Calculated properties

## monoclinic FeCoO<sub>4</sub> (P2/m), ultrathin sheet, 2 layers
r2SCAN+rVV10 results
total magnetic moment per atom: 0.5 Bohr magnetons per atom

## D03-ordered triiron aluminide (110), 8.1 Å film
WC results
total magnetic moment per atom: 1.7 Bohr magnetons per atom

## NiFe, film with its surfaces parallel to the (001) planes, about 9 Å thick ({110} on the underlying cubic axes), with Ru for the outermost Fe
DFT (r2SCAN) results
total magnetic moment per atom: 1.7 Bohr magnetons per atom

## orthorhombic FeNiB<sub>2</sub> (110) (Amm2), 4.1 Å film
DFT-PBEsol results
remark: doubtful
total magnetic moment per atom: 0.2 Bohr magnetons per atom

## orthorhombic InCr<sub>3</sub>O<sub>4</sub>Cl<sub>4</sub> (Fmm2), ultrathin sheet, 2 layers
PBE+U results
total magnetic moment per atom: 0.8 Bohr magnetons per atom

## H2CoO2 (P-3m1), sheet, 2 layers
hybrid DFT (HSE06) results
total magnetic moment per atom: 0.6 Bohr magnetons per atom

## trigonal CoPdNi (11-20) (P3m1), 3.9 Å film
revPBE results
total magnetic moment per atom: 1.0 Bohr magnetons per atom

## Heusler FeCo<sub>2</sub>Ge (110), 6.1 Å film
DFT-PBE results
total magnetic moment per atom: 1.3 Bohr magnetons per atom

## cubic ZnNi<sub>2</sub>O<sub>4</sub> (Fd-3m)
DFT-PBE results
total magnetic moment per atom: 0.3 Bohr magnetons per atom

## tetragonal K<sub>4</sub>IrO<sub>4</sub> (I4/m)
DFT-PBEsol results
total magnetic moment per atom: 0.3 Bohr magnetons per atom

## beta-cobalt metal (001), 8.7 Å film
DFT-PBEsol results
total magnetic moment per atom: 1.7 Bohr magnetons per atom

## Zr2VWS8, two-dimensional structure
DFT-PBE results
remark: not the ground state; doubtful
total magnetic moment per atom: 0.1 Bohr magnetons per atom

## Co2Si (Pnma), (001) surface, 3.5 Å film
DFT-PBEsol results
total magnetic moment per atom: 0.6 Bohr magnetons per atom

## tetragonal Fe<sub>4</sub>Mn<sub>2</sub>CoPt (P4/mmm)
DFT (r2SCAN) results
total magnetic moment per atom: 2.6 Bohr magnetons per atom

## tetragonal CsFe<sub>2</sub>As<sub>2</sub> (I4/mmm)
DFT-PBE results
total magnetic moment per atom: 0.3 Bohr magnetons per atom

## trigonal VSeTe (P-3m1), ultrathin sheet, 1 layer
rev-vdW-DF2 results
total magnetic moment per atom: 0.3 Bohr magnetons per atom

## CaCu5-type YNi<sub>5</sub>
DFT-PBEsol results
total magnetic moment per atom: 0.2 Bohr magnetons per atom

## α-elemental iron (001), 14.2 Å film
DFT-PBEsol results
total magnetic moment per atom: 2.4 Bohr magnetons per atom

## hexagonal CoCu (11-20) (P-6m2), 7.5 Å film
DFT-PBE results
total magnetic moment per atom: 0.9 Bohr magnetons per atom

## monoclinic VSnS<sub>4</sub> (C2/m)
PBE+D3(BJ) results
total magnetic moment per atom: 0.1 Bohr magnetons per atom

## monoclinic sodium nickel dioxide (100), 5.0 Å film
HSE03 results
total magnetic moment per atom: 0.2 Bohr magnetons per atom

## rhombohedral MgFeO<sub>2</sub> (11-20) (R-3m), 8.9 Å film
DFT-PBEsol results
total magnetic moment per atom: 1.0 Bohr magnetons per atom

## TaMn2Al (Fm-3m), (110) surface, 8.4 Å film
DFT-PBE results
total magnetic moment per atom: 0.8 Bohr magnetons per atom

## monoclinic V<sub>3</sub>Al<sub>3</sub>Bi<sub>2</sub>Sb (C2)
DFT-PBE results
total magnetic moment per atom: 0.2 Bohr magnetons per atom

## Fe3NiB2 (Fmm2), (110) surface, 7.2 Å film
DFT-PBEsol results
total magnetic moment per atom: 1.1 Bohr magnetons per atom

## hexagonal ordered FeSe<sub>0.5</sub>Te<sub>0.5</sub> (11-20) (P-6m2), 5.8 Å film
DFT-PBEsol results
total magnetic moment per atom: 0.8 Bohr magnetons per atom

## Cu3Au-type Ni<sub>3</sub>In (111), 6.5 Å film
RPBE results
total magnetic moment per atom: 0.3 Bohr magnetons per atom

## MgNi2O4 (I41/a)
DFT-PBE results
total magnetic moment per atom: 0.3 Bohr magnetons per atom

## monoclinic VHfS<sub>4</sub> (P2/m)
hybrid DFT (HSE06) results
total magnetic moment per atom: 0.2 Bohr magnetons per atom

## Fe<sub>3</sub>Sn, film with its surfaces parallel to the (0001) planes, about 8 Å thick, with Ge for the outermost Sn
optB88-vdW results
total magnetic moment per atom: 1.7 Bohr magnetons per atom

## hexagonal RhCo (11-20) (P-6m2), 8.0 Å film
r2SCAN+rVV10 results
total magnetic moment per atom: 1.5 Bohr magnetons per atom

## tetragonal MnFe<sub>2</sub>Co (P4mm)
rev-vdW-DF2 results
total magnetic moment per atom: 2.0 Bohr magnetons per atom